[HSE] gamma-WO₃, (010) facet, top layer half a plane of O, then half a plane of O and W₂O₃, from the bulk band edges: ionization potential = 9.02 eV